Calculated properties

We ran r²SCAN+rVV10 on Fe_4/TiO₂(110) (rutile, clean surface) (most stable flat-lying geometry) (remark: depends on the slab's thickness) and found that its shortest Fe-Fe internuclear distance in the cluster is 2.44 Å, its shortest distance to a surface O atom is 1.98 Å, its total Bader charge of the cluster is 2.16 e, its Σm_Hirshfeld over the cluster atoms (spin only) is 12.2 Bohr magnetons and its metal–support adhesion energy of the whole cluster, with the free cluster held in its adsorbed shape (positive if bound) is 6.80 eV.